{"compound": "Yb2H3Br", "space_group": "P-3m1", "system": "on the lattice of Eu2H3Br", "method": "vdW-DF-cx+U+SOC", "remark": "4f levels left out", "calculated bandgap [eV]": 1.69}
{"compound": "Ga3Al2P4As", "space_group": "R3m, no. 160", "system": "(0001) plane strained biaxially by +1%", "method": "MS1", "calculated bandgap [eV]": 1.64}
{"compound": "Nb4Se3S5", "space_group": "P3m1, no. 156", "method": "OFR2", "calculated bandgap [eV]": 0.00}
{"compound": "Ta7Ni", "space_group": "I4/mmm, no. 139", "system": "P = 4.5 GPa", "method": "DFT (LDA)", "calculated bandgap [eV]": 0.00}
{"compound": "AuCuO", "space_group": "P21/m", "system": "+0.5% biaxial strain in the (100) plane", "method": "HSEsol", "calculated bandgap [eV]": 1.45}
{"compound": "HfTaNbWC4", "space_group": "Cm", "system": "-1.5% uniaxial strain along [001]", "method": "hybrid DFT (HSE06)", "calculated bandgap [eV]": 0.00}
{"compound": "Ag2CdSnTe4", "space_group": "I-42m, no. 121", "system": "+2% axial strain in the [001] direction", "method": "hybrid DFT (HSE06)", "calculated bandgap [eV]": 0.55}
{"compound": "LaPtPb2Si", "space_group": "I4mm", "method": "HISS", "calculated bandgap [eV]": 0.00}
{"compound": "Ga3Al5PAs7", "space_group": "Pm, no. 6", "system": "-0.8% axial strain in the [001] direction", "method": "HSEsol", "calculated bandgap [eV]": 1.81}
{"compound": "C6H6N2O2Te", "space_group": "P-1", "method": "mBEEF", "calculated bandgap [eV]": 2.37}
{"compound": "Cu4Si2SeSTe4", "space_group": "Cm, no. 8", "method": "DFT (LDA)", "calculated bandgap [eV]": 0.00}
{"compound": "Mn2Li3Au3", "space_group": "Pmmm, no. 47", "method": "hybrid DFT (HSE06)", "remark": "not the ground state", "calculated bandgap [eV]": 0.00}
{"compound": "GaSiO3", "space_group": "P-31m, no. 162", "system": "+1.5% shear deformation between [1-100] and [0001]", "method": "GW (G₀W₀@HSE06)", "calculated bandgap [eV]": 6.85}
{"compound": "Ti4S3SeTe4", "space_group": "P3m1, no. 156", "method": "hybrid DFT (HSE06)", "calculated bandgap [eV]": 0.00}
{"compound": "Ga8Se5S3", "space_group": "P3m1", "system": "-1% biaxial strain in the (0001) plane", "method": "r2SCAN+D3(BJ)", "calculated bandgap [eV]": 1.70}
{"compound": "K3NbSe2Te2", "space_group": "Fmm2", "method": "HISS", "calculated bandgap [eV]": 2.26}
{"compound": "R-Nb2O5", "space_group": "C2/m, no. 12", "method": "HSE06+D3(BJ)", "calculated bandgap [eV]": 3.79, "experiment": "Nb2O5 (amorphous): band gap 3.4 eV"}
{"compound": "NbCoCu4", "space_group": "F-43m, no. 216", "system": "(001) plane strained biaxially by +3%, remaining dimensions unchanged", "method": "HSEsol", "calculated bandgap [eV]": 0.00}
{"compound": "RuPtAl", "space_group": "Cmcm", "method": "WC", "calculated bandgap [eV]": 0.00}
{"compound": "Ge3SeTe2", "space_group": "Immm, no. 71", "method": "TASK", "remark": "doubtful: the gap is so narrow that the bands may be crossed or inverted", "calculated bandgap [eV]": 0.13}
{"compound": "KCaNb2O6", "space_group": "Cmmm", "system": "+3% shear strain between [010] and [001]", "method": "optB88-vdW", "calculated bandgap [eV]": 0.00}
{"compound": "chalcopyrite CuGaTe2", "system": "+3% axial strain along [100] at fixed cross-section", "method": "PBE0", "calculated bandgap [eV]": 1.76, "experiment": "unstrained CuGaTe2 (chalcopyrite, I-42d): band gap 1.24 eV"}
{"compound": "Zr2HfS4Se2", "space_group": "Cm, no. 8", "system": "lattice fixed to that of Zr2TiS4Se2", "method": "HSE06+D3(BJ)", "calculated bandgap [eV]": 1.20}
{"compound": "LaAgW2O8", "space_group": "I-4, no. 82", "method": "hybrid DFT (HSE06)", "calculated bandgap [eV]": 4.77}